Computed values

1. tetragonal CaNiGeH in P4/nmm, No. 129, geometry optimized at the r²SCAN level: r²SCAN+SOC + Boltzmann transport with a constant mean free path (remark: the same calculation in r2SCAN missed its lab check; so anisotropic that a polycrystal's value can lie far from the mean) effective carrier density derived from the magnitude of the averaged Hall coefficient at 295 K 2.07 ×10²² cm⁻³, 295 K Hall mobility per nm of MFP 1.94 cm²/Vs